{"compound": "ordered Ta0.5Nb0.5C", "space_group": "P-6m2", "system": "(11-20) slab, 3.7 Å thick layer", "method": "PBEsol", "remark": "doubtful: it includes the strain energy of another functional's geometry", "γ_surf [J m-2]": 2.35}
{"compound": "VSeTe", "space_group": "P-3m1", "system": "sheet, 2 layers", "method": "LDA", "highest spin moment of any atom [Bohr magnetons]": 1.057}